Calculated properties

Task: estimate the r2SCAN + transition-state theory with a kT/h prefactor result for a regular Si-O bond near the interface of SiO2 on Si(001) (0.7 Å into the amorphous SiO2 from interface 1, total charge 0, reaction: among the atoms of Si-O + HF, a step that breaks F-H and forms Si-F and O-H) (remark: one path at one site in one model; a more direct path may be much lower; not checked against measurements).
Answer: log10 of the zero-point-corrected reverse rate per second (at 125 °C) 9.8 and log10 of the zero-point-corrected reverse rate per second (at 400 °C) 11.3

Task: estimate the r2SCAN+rVV10//rev-vdW-DF2 result for the reaction Rh(cod)(Cp)* → Rh(Cp)* + cod* on Rh(111) precovered with 10.2 H per nm² (1.57 nm² cell, cod: 1,5-cyclooctadiene) (remark: the same calculation in rev-vdW-DF2 missed its lab check on clean surfaces' barriers; any barrier to entering the layer is left out; DFT didn't follow the whole path; the slab's lower magnetic state isn't used).
Answer: energy of the transition state relative to the gas-phase reactant -0.06 eV

Task: estimate the ωB97M-V/SMD//B3LYP-D4 result for the second transition state in the aqueous cleavage of the Hf-O bond of Hf(OH)3-OY(OH)2(H2O) (a cluster model of doped or mixed HfO2) by HF (3 further explicit waters, etchant at 1 mol/L, a path on which the metal first binds the new group; at this point: Hf-O breaks and H transfer).
Answer: Hf-O Wiberg bond order (bond to the leaving group) 0.20, intrinsic atomic orbital charge on the central Hf 1.80 e and intrinsic atomic orbital charge on the leaving O -0.75 e

Task: estimate the r2SCAN+rVV10 result for Cu5 cluster adsorbed on clean IrO2(110) (unreacted with the surface) (remark: this method missed its lab check; may include a change of the surface itself; the thin slab distorts).
Answer: energy of the heaped or upright form less the flat-lying form -0.41 eV

Q: What does r²SCAN give for the complex formed by an O-for-N substitution and interstitial H in h-boron nitride (P63/mmc, hexagonal) (at the measured lattice, charge 0, Cs symmetry, local vibrational mode: the only one, mainly a stretch of B-H)?
A: The isotope shift of the harmonic wavenumber (D in place of the defect's H) is -706.6 cm-1, the harmonic H/D wavenumber ratio (D in place of the defect's H) is 1.364 and the isotope shift of the harmonic wavenumber (¹⁰B in place of ¹¹B at a B 1.19 Å from the defect's H) is 8.9 cm-1.

Task: estimate the r2SCAN with half a core hole result for an O atom (neighbours Zn at 1.95 Å (which has 3 O), Zn at 1.97 Å (4 O), Zn at 2.02 Å (4 O), Zn at 2.02 Å (4 O); 2.99 Å from the defect) at an O vacancy (charge 0; the missing O was bonded to 2 Ga and 1 Zn; nearest metals Ga at 1.5 Å, Ga at 1.5 Å, Zn at 2.1 Å, Zn at 3.0 Å and Zn at 3.4 Å) in amorphous Ga-Zn oxide (Ga:Zn = 1:5) (1 eV broadening, energy scale calibrated to ZnO's measured peak) (remark: not checked against measurements; a learned potential made the glass).
Answer: peak cross-section of the O K-edge absorption (1st of 4 peaks) 1.03 Mb, peak cross-section of the O K-edge absorption (2nd of 4 peaks) 1.02 Mb, peak cross-section of the O K-edge absorption (3rd of 4 peaks) 1.01 Mb and peak cross-section of the O K-edge absorption (4th of 4 peaks) 0.59 Mb

Task: estimate the LAK ΔSCF on r2SCAN geometries result for an O atom (of a hydroxyl; neighbours Ga at 1.87 Å (which has 4 O), Zn at 2.00 Å (4 O); H at 1.001 Å; 1.0 Å from the defect) at interstitial H (charge -1; as a hydroxyl; nearest metals Ga at 2.5 Å, Zn at 2.5 Å, In at 3.0 Å, In at 3.0 Å and Ga at 3.0 Å) in a-InGaZnO (In:Ga:Zn = 1:3:6) (remark: a learned potential made the glass; it may ionize in a larger cell; metals trap two of the electrons, and in HSE06 such forms are almost never as stable as charge +1; without the cell's charged background, about 0.2 eV higher per unit of positive charge).
Answer: core-level O 1s binding-energy shift (relative to its element's mean in the defect-free film) 0.86 eV

Q: What does r2SCAN on rescaled PBEsol geometries give for a freestanding 2.2 nm thick membrane with (111) surface orientation, made of cubic nickel (Fm-3m, cubic) (11 atomic layers, 300 K, current along [10-1]) (remark: not checked against measurements)?
A: The ballistic conductance per width (Fermi level shifted by -0.2 eV) is 41.0 G₀/nm, the ballistic conductance per width (Fermi level shifted by -0.1 eV) is 42.1 G₀/nm, the ballistic conductance per width (Fermi level shifted by +0.1 eV) is 44.5 G₀/nm and the ballistic conductance per width (Fermi level shifted by +0.2 eV) is 44.0 G₀/nm.

Q: What does LAK on r2SCAN geometries give for an O atom (bonded to 2 In and 2 Zn; 3.00 Å from the defect) at interstitial H (charge -1; as H on metal; nearest metals Zn at 1.7 Å, Zn at 1.8 Å, In at 2.9 Å, Zn at 3.0 Å and Zn at 3.2 Å) in a-InZnO (In:Zn = 1:2) (remark: such values missed their lab check; a learned potential made the glass; usually not the lowest form at this charge)?
A: The quadrupole coupling C_Q of ¹⁷O is 2.19 MHz.

Task: estimate the r²SCAN result for a Zn atom (bonded to 5 O; 3.83 Å from the defect) at interstitial H (charge -1; as a hydroxyl; nearest metals Ga at 2.4 Å, Zn at 2.4 Å, In at 2.7 Å, Ga at 3.0 Å and Ga at 3.0 Å) in a-InGaZnO (In:Ga:Zn = 1:3:2) (remark: such values missed their lab check; a learned potential made the glass; metals trap two of the electrons, and in HSE06 such forms are almost never as stable as charge +1).
Answer: quadrupole coupling C_Q of ⁶⁷Zn -18.1 MHz and field-gradient asymmetry η 0.87

Q: What does RPBE//r2SCAN+rVV10 give for the reaction O(surface) + 2 HCl(g) → 2 Cl(surface) + H2O(g) on initially bare α-quartz SiO2(0001), closed by siloxane bridges, after replacing 1.4 O per nm² by 2 Cl each (1.44 nm² cell) (remark: not checked against measurements; a rebuilt layer, which a real surface needn't reach)?
A: The mean reaction energy (from zero up to this coverage) is -0.18 eV and the mean reaction energy (from 0.7 per nm² up to this coverage) is 0.28 eV.

Q: What does transition-state theory with Eckart tunneling on CCSD(T)//ωB97X-D3(BJ) give for the gas-phase oxidative addition Ru(CH3)Cp(CO) + H2O → RuH(CH3)Cp(OH)(CO) (remark: the same calculation in ωB97M-V missed its lab check on rates; may be far slower at low pressure; its basis overbinds saddles with such heavy atoms, so the barrier is probably too low)?
A: The log10 of the rate constant in cm³ molecule⁻¹ s⁻¹ (100 °C, high-pressure limit) is -19.2, the log10 of the rate constant in cm³ molecule⁻¹ s⁻¹ (200 °C, high-pressure limit) is -18.1, the log10 of the rate constant in cm³ molecule⁻¹ s⁻¹ (300 °C, high-pressure limit) is -17.4 and the log10 of the rate constant in cm³ molecule⁻¹ s⁻¹ (400 °C, high-pressure limit) is -16.8.